Computed values

amorphous In-Ga-Zn oxide (In:Ga:Zn = 3:1:1), In atom (bonded to 5 O at 2.02 to 2.24 Å), defect-free, quenched sample 7 | LAK on r2SCAN geometries (remark: such values missed their lab check, which had only other elements; a learned potential made the glass) | ¹¹⁵In nuclear quadrupole coupling constant (C_Q) -342 MHz
amorphous oxide of In and Ga in the atomic ratio 1:1, In atom (bonded to 5 O; 3.76 Å from the defect) at an O vacancy holding one H (charge -1; as H on metal; the missing O was bonded to 1 In and 3 Ga; nearest metals In at 1.5 Å, Ga at 1.7 Å, Ga at 2.1 Å, Ga at 2.7 Å and Ga at 3.0 Å) | DFT (r2SCAN) (remark: such values missed their lab check, which had only other elements; a learned potential made the glass; metals trap two of the electrons, and in HSE06 such forms are almost never as stable as charge +1; includes a lasting rearrangement of the glass) | ¹¹⁵In nuclear quadrupole coupling constant (C_Q) -105 MHz | electric field gradient asymmetry parameter 0.83
a-InGaZnO (In:Ga:Zn = 2:1:2), In atom (bonded to 6 O; 3.49 Å from the defect) at an O vacancy with one H 3.2 Å away (charge -1; as H on metal; the missing O was bonded to 1 In, 1 Ga and 2 Zn; the metals nearest to the vacant site are Ga at 1.5 Å, In at 1.9 Å, Zn at 2.2 Å, In at 3.0 Å and In at 3.6 Å) | LAK on r2SCAN geometries (remark: such values missed their lab check, which had only other elements; a learned potential made the glass; metals trap two of the electrons, and in HSE06 such forms are almost never as stable as charge +1) | ¹¹⁵In nuclear quadrupole coupling constant (C_Q) 242 MHz
amorphous oxide of In and Ga in the atomic ratio 3:1, In atom (bonded to 6 O at 2.03 to 2.52 Å), undefected host, quenched structure no. 8 | LAK on r2SCAN geometries (remark: such values missed their lab check, which had only other elements; a learned potential made the glass) | ¹¹⁵In nuclear quadrupole coupling constant (C_Q) -371 MHz
amorphous oxide of In and Zn in the atomic ratio 1:5, In atom (bonded to 5 O at 2.07 to 2.28 Å), undefected host, quenched structure no. 4 | LAK on r2SCAN geometries (remark: such values missed their lab check, which had only other elements; a learned potential made the glass; the sign means little, as η is near 1) | ¹¹⁵In nuclear quadrupole coupling constant (C_Q) -94 MHz
a-InGaZnO (In:Ga:Zn = 10:1:1), In atom (bonded to 6 O at 2.07 to 2.38 Å), undefected host, quenched structure no. 5 | LAK on r2SCAN geometries (remark: such values missed their lab check, which had only other elements; a learned potential made the glass) | ¹¹⁵In nuclear quadrupole coupling constant (C_Q) 133 MHz
a-InGaZnO (In:Ga:Zn = 2:1:1), In atom (bonded to 6 O; 3.85 Å from the defect) (the higher in coupling of 2 such) at an O vacancy holding two H (charge 0; as two H on metals; the missing O was bonded to 3 In; nearest metals In at 1.9 Å, In at 2.1 Å, In at 2.3 Å, In at 3.1 Å and Ga at 3.4 Å) | DFT (r2SCAN) (remark: such values missed their lab check, which had only other elements; a learned potential made the glass) | ¹¹⁵In nuclear quadrupole coupling constant (C_Q) 254 MHz | electric field gradient asymmetry parameter 0.79
amorphous oxide of In and Ga in the atomic ratio 1:2, In atom (bonded to 5 O at 2.09 to 2.21 Å), undefected host, quenched structure no. 5 | r2SCAN with semicore states (remark: such values missed their lab check, which had only other elements; a learned potential made the glass) | ¹¹⁵In nuclear quadrupole coupling constant (C_Q) 357 MHz
a-InGaZnO (In:Ga:Zn = 3:2:1), In atom (bonded to 6 O at 2.14 to 2.27 Å), undefected host, quenched structure no. 7 | r2SCAN with semicore states (remark: such values missed their lab check, which had only other elements; a learned potential made the glass) | ¹¹⁵In nuclear quadrupole coupling constant (C_Q) -69 MHz
amorphous oxide of In and Zn in the atomic ratio 2:1, In atom (bonded to 5 O at 2.07 to 2.23 Å), undefected host, quenched structure no. 7 | LAK on r2SCAN geometries (remark: such values missed their lab check, which had only other elements; a learned potential made the glass; the sign means little, as η is near 1) | ¹¹⁵In nuclear quadrupole coupling constant (C_Q) 226 MHz
am-In2O3, In atom (bonded to 5 O; 2.74 Å from the defect) at interstitial H (charge -1; as a hydroxyl; nearest metals In at 2.3 Å, In at 2.7 Å, In at 2.7 Å, In at 2.8 Å and In at 3.1 Å) | LAK on r2SCAN geometries (remark: such values missed their lab check, which had only other elements; a learned potential made the glass; it may ionize in a larger cell; metals trap two of the electrons, and in HSE06 such forms are almost never as stable as charge +1; includes a lasting rearrangement of the glass) | ¹¹⁵In nuclear quadrupole coupling constant (C_Q) 169 MHz
amorphous oxide of In and Ga in the atomic ratio 1:5, In atom (bonded to 5 O at 2.06 to 2.41 Å), undefected host, quenched structure no. 4 | LAK on r2SCAN geometries (remark: such values missed their lab check, which had only other elements; a learned potential made the glass) | ¹¹⁵In nuclear quadrupole coupling constant (C_Q) 136 MHz
amorphous In-Ga-Zn oxide (In:Ga:Zn = 1:1:2), In atom (bonded to 5 O at 2.07 to 2.33 Å), defect-free, quenched sample 7 | r2SCAN with semicore states (remark: such values missed their lab check, which had only other elements; a learned potential made the glass) | ¹¹⁵In nuclear quadrupole coupling constant (C_Q) 154 MHz
a-InGaZnO (In:Ga:Zn = 1:4:1), In atom (bonded to 6 O at 2.10 to 2.50 Å), undefected host, quenched structure no. 8 | LAK on r2SCAN geometries (remark: such values missed their lab check, which had only other elements; a learned potential made the glass) | ¹¹⁵In nuclear quadrupole coupling constant (C_Q) -186 MHz
amorphous In-Ga-Zn oxide (In:Ga:Zn = 2:1:3), In atom (bonded to 6 O; 3.57 Å from the defect) at interstitial H (charge +1; as a hydroxyl; nearest metals In at 2.5 Å, In at 2.6 Å, Ga at 2.6 Å, Zn at 2.7 Å and In at 2.7 Å) | DFT (r2SCAN) (remark: such values missed their lab check, which had only other elements; a learned potential made the glass) | ¹¹⁵In nuclear quadrupole coupling constant (C_Q) 229 MHz | electric field gradient asymmetry parameter 0.32
amorphous In-Zn oxide (In:Zn = 5:1), In atom (bonded to 6 O; 2.97 Å from the defect) at interstitial H (charge -1; as a hydroxyl; nearest metals Zn at 2.4 Å, In at 2.6 Å, In at 2.9 Å, In at 3.0 Å and In at 3.0 Å) | HSE06 on r2SCAN geometries (remark: such values missed their lab check, which had only other elements; a learned potential made the glass; the structure isn't a minimum in HSE06; it may ionize in a larger cell; metals trap two of the electrons, and in HSE06 such forms are almost never as stable as charge +1; includes a lasting rearrangement of the glass) | ¹¹⁵In nuclear quadrupole coupling constant (C_Q) 210 MHz